With optB88-vdW//rev-vdW-DF2, we obtain for the reaction Ru(acac)2(CO)2(g) + 10/3 O3(g) → Ru(s) + 4 CO2(g) + 8 CO(g) + 7 H2(g) (acac: acetylacetonate) (remark: this method missed its lab check, putting depositions too far uphill) an electronic reaction energy ΔE_r of -13.64 eV, a reaction free energy at 200 °C with each gas at 1 bar of -25.14 eV, a reaction free energy at 300 °C with each gas at 1 bar of -27.17 eV and a reaction free energy at 400 °C with each gas at 1 bar of -29.20 eV. Calculations on the reaction SiH3N(CH3)2* → N(CH3)2* + SiH3* on Si-terminated NiSi2(111) precovered with 3.5 N(CH3)2 per nm² (1.15 nm² of surface per periodic cell) with RPBE//rev-vdW-DF2 (remark: the layer rearranges into a higher form than its reference, and a lower one may exist; it binds differently on the clean surface; the clean surface's value is doubtful) yield a transition-state energy relative to that on the clean surface, both referenced to the gas phase of 2.57 eV. Calculations on the surface reaction CO(ads) → C(ads) + O(ads) on Al/Co-terminated CoAl(110) with 6.6 CO per nm² coadsorbed (0.91 nm² of surface per periodic cell) with RPBE//rev-vdW-DF2 (remark: not checked against measurements; the layer rearranges into a higher form than its reference, and a lower one may exist) yield a reaction energy for separately adsorbed reactants and products of 0.36 eV. With HSE, we obtain for Pd on Ti's site in rutile TiO2 in P42/mnm (net spin 1 μB at charge +1 and 0 μB at charge 0) (remark: the same atoms are lower as another defect; depends on the cell's size; such barriers missed their lab check, and real ones can be far lower) a ΔE_b for electron capture, q = +1 (classical, from potential energy curves along the configuration coordinate) of 1.51 eV. With HISS, we obtain for V_O near the Si2N2O/Si(001) interface (d = 0.3 Å into a-Si2N2O from interface 1, 2 Si nearest neighbors, E_F − E_V(Si) = 0, O2-molecule chemical potential) (remark: one site in one model; includes a wider rearrangement of the stack; not checked against measurements) a formation energy (q = 0) of 5.53 eV. With DFT-LDA, we obtain for La-doped tetragonal (P42/nmc) ZrO2 with La on 6.25% of cation sites and compensating vacancies on 1.56% of O sites (epitaxially strained to the (001) plane of the polar phase at -2% biaxial strain, in its own lowest-energy orientation, single Zr30La2O63 SQS) (remark: the same calculation in r2SCAN+rVV10 missed its lab check) a total energy relative to the ferroelectric orthorhombic (Pca2_1) film of -23.3 meV per formula unit. Calculations on carbon trapped by the titanium vacancy in cubic RuTi in Pm-3m (carbon with 4 Ru and 1 Ti in its coordination shell) with r²SCAN (remark: not checked against measurements) yield an E_b of interstitial C to the vacancy (no ZPE, E_b > 0 for attraction) of 0.39 eV and an E_b of interstitial C to the vacancy (with ZPE, E_b > 0 for attraction) of 0.43 eV. Calculations on a Zn atom (bonded to 4 O; to 5 O without the defect; 2.22 Å from the defect) at an O vacancy (charge +2; the missing O was bonded to 1 In and 3 Zn; nearest metals Zn at 2.0 Å, Zn at 2.2 Å, Zn at 2.5 Å, In at 2.6 Å and In at 3.3 Å) in amorphous InZnO_x (In/Zn = 1/5) with LAK on r²SCAN geometries (remark: such values missed their lab check; a learned potential made the glass) yield a ⁶⁷Zn quadrupole coupling C_Q (eQV_zz/h) of 41.2 MHz. Calculations on the P_Si point defect near the HfO2/Si(001) interface (depth 0.4 Å in the Si, upper (001) face against HfO2, interface 1) with HISS (remark: one site in one model; a metastable level in HSE06; the same calculation in HSE06 missed its lab check) yield a (0/-1) charge transition level above the Si VBM of 0.38 eV. Calculations on an S atom (bonded to 3 Mo at 2.36 to 2.37 Å; 3.2 Å from the defect's centre; 1.5 Å into the monolayer MoS2 from the other interface) at an S vacancy (charge -1; spin moment 1 μB; 1.6 Å into the monolayer MoS2 from the interface) in a stack of a-Al2O3/ML-MoS2 with HSE06 ΔSCF on HSE06+D3(BJ) geometries (remark: atoms' shifts narrowly missed their lab check; one small model of the interface; the mean of any spin-split line) yield a S 2p core-level binding energy shift, referenced to the mean line inside monolayer MoS2 without the defect of -0.51 eV. With RPBE on r²SCAN geometries, we obtain for one impact of a neutral 5 eV O atom on monolayer MoS2 (incident along the normal, aimed at a point 0.1 Å from the highest Mo atom, on a line that passes 1.77 Å from S at the top and 1.80 Å from S at the top, slab at 0 K) (remark: not checked against measurements; one trajectory, not a mean) an irreversible energy change: relaxed slab with the O and all ejecta at rest, over the untouched slab and the free projectile of -3.12 eV. Calculations on manganese incorporated on the boron sublattice in cubic BN in F-43m (charge +1, spin 1/2, about D2d symmetry, nucleus: Mn with 4 N at 1.75 Å, part of the defect and with the most spin) with r²SCAN on HSE06 geometries (remark: transition-metal guests' couplings missed their lab check; the orbital term is left out, and may be large) yield an A_iso(⁵⁵Mn) of -32.9 MHz and an axial hyperfine constant b(⁵⁵Mn) (A∥ = A_iso + 2b) of 133 MHz. Calculations on Cr migration by the vacancy mechanism in MoC in P-6m2 (on Mo's site, paired with a vacancy of Mo) with optB86b-vdW on r²SCAN geometries (remark: not checked against measurements; activation energies built on it missed their lab check) yield a migration barrier within the (001) plane of 3.09 eV, an upper bound on the 3D migration barrier of 3.40 eV and a highest transition-state energy among the impurity hops, referenced to the ground-state impurity–vacancy complex of 2.76 eV. With r²SCAN+rVV10, we obtain for monoclinic (P21/c) HfO2 with Ba on 6.25% of the cation sites and Ta on 12.5% of the cation sites (stress-free, one quasi-random Hf26Ta4Ba2O64 cell) (remark: not checked against measurements) a K_VRH of 194 GPa and a shear modulus (Voigt–Reuss–Hill average) of 75 GPa. With rev-vdW-DF2, we obtain for atomic H on Si-terminated CoSi2(111) with 10.8 H per nm² preadsorbed (1.12 nm² of surface per periodic cell) a shortest H–Si bond length between adsorbate and surface of 1.50 Å. With r²SCAN+rVV10, we obtain for a Br atom (bonded to 3 Pt of the surface) of reacted HBr (split into Br (on Pt) and H (on Pt)) on clean Pt(111) surface (surface coverage 0.94 nm⁻²) (remark: other products may be lower) a distance from Br to the nearest surface Pt atom of 2.57 Å, a largest Br(adsorbate)–Pt(surface) bond distance of 2.58 Å and a height above the topmost non-hydrogen atom of the adsorbate-free surface of 1.9 Å.